Computed values

BaIr2In9 [P6/mmm, No. 191], r2SCAN structure by GGA-PBEsol -> G/A (ballistic) across (0001) 0.203 ×10¹⁵ S/m², G/A (ballistic) across (10-10) 0.156 ×10¹⁵ S/m², G/A (ballistic) across (11-20) 0.156 ×10¹⁵ S/m², G/A (ballistic) across (10-11) 0.193 ×10¹⁵ S/m²
Y3Ru [Pnma, No. 62], r2SCAN structure, axes c < a < b by r²SCAN -> G/A (ballistic) across (111) 0.210 ×10¹⁵ S/m²
YMgAl [P-62m, No. 189], r2SCAN structure by r²SCAN -> G/A (ballistic) across (0001) 0.150 ×10¹⁵ S/m², G/A (ballistic) across (10-10) 0.0841 ×10¹⁵ S/m², G/A (ballistic) across (11-20) 0.0812 ×10¹⁵ S/m², G/A (ballistic) across (10-11) 0.135 ×10¹⁵ S/m²
Sm-type lithium by HSE (remark: not checked against measurements) -> G/A (ballistic) across (0001) 0.788 ×10¹⁵ S/m², G/A (ballistic) across (10-10) 0.756 ×10¹⁵ S/m², G/A (ballistic) across (11-20) 0.778 ×10¹⁵ S/m², G/A (ballistic) across (10-11) 0.756 ×10¹⁵ S/m², average Sharvin conductance per unit area over all plane orientations 0.763 ×10¹⁵ S/m²
MgIn3 [Pm-3m, No. 221], r2SCAN structure by r2SCAN + spin-orbit coupling -> G/A (ballistic) across (001) 0.757 ×10¹⁵ S/m², G/A (ballistic) across (110) 0.772 ×10¹⁵ S/m², G/A (ballistic) across (111) 0.755 ×10¹⁵ S/m²
YPb2 [Cmcm, No. 63], r2SCAN structure, axes c < a < b by LAK -> G/A (ballistic) across (111) 0.506 ×10¹⁵ S/m²
digenite (Cu9S5), r2SCAN structure by LAK -> G/A (ballistic) across (0001) 0.149 ×10¹⁵ S/m², G/A (ballistic) across (10-10) 0.290 ×10¹⁵ S/m², G/A (ballistic) across (11-20) 0.284 ×10¹⁵ S/m², G/A (ballistic) across (10-11) 0.288 ×10¹⁵ S/m²
In2Bi [P6_3/mmc, No. 194], r2SCAN structure by LAK (remark: without dispersion, so weakly bound layers or chains may lie too far apart) -> G/A (ballistic) across (0001) 0.506 ×10¹⁵ S/m², G/A (ballistic) across (10-10) 0.501 ×10¹⁵ S/m², G/A (ballistic) across (11-20) 0.527 ×10¹⁵ S/m², G/A (ballistic) across (10-11) 0.545 ×10¹⁵ S/m²
K3Au5In [Imma, No. 74], r2SCAN structure, axes a < c < b by GGA-PBEsol -> G/A (ballistic) across (001) 0.178 ×10¹⁵ S/m², G/A (ballistic) across (100) 0.236 ×10¹⁵ S/m², G/A (ballistic) across (010) 0.178 ×10¹⁵ S/m², G/A (ballistic) across (110) 0.237 ×10¹⁵ S/m², G/A (ballistic) across (101) 0.218 ×10¹⁵ S/m², G/A (ballistic) across (011) 0.176 ×10¹⁵ S/m²
Sc3Ni4Ge4 [Immm, No. 71], r2SCAN structure, axes a < b < c by LAK -> G/A (ballistic) across (001) 0.282 ×10¹⁵ S/m², G/A (ballistic) across (100) 0.377 ×10¹⁵ S/m², G/A (ballistic) across (010) 0.240 ×10¹⁵ S/m², G/A (ballistic) across (110) 0.349 ×10¹⁵ S/m², G/A (ballistic) across (101) 0.370 ×10¹⁵ S/m², G/A (ballistic) across (011) 0.255 ×10¹⁵ S/m²
LuPt2Si2 [I4/mmm, No. 139], r2SCAN structure by LAK -> G/A (ballistic) across (001) 0.717 ×10¹⁵ S/m², G/A (ballistic) across (100) 0.618 ×10¹⁵ S/m², G/A (ballistic) across (110) 0.603 ×10¹⁵ S/m², G/A (ballistic) across (101) 0.648 ×10¹⁵ S/m², G/A (ballistic) across (111) 0.623 ×10¹⁵ S/m²
YAuSi [P6_3/mmc, No. 194], r2SCAN structure by r²SCAN -> G/A (ballistic) across (0001) 0.383 ×10¹⁵ S/m², G/A (ballistic) across (10-10) 0.353 ×10¹⁵ S/m², G/A (ballistic) across (11-20) 0.347 ×10¹⁵ S/m², G/A (ballistic) across (10-11) 0.362 ×10¹⁵ S/m²